Calculated properties

According to GGA-PBE, the zirconium ruthenium tungsten silicide Zr3RuW2Si3 in Amm2, No. 38 has an average nearest-neighbor distance around W (CN = 12) of 2.883 angstrom.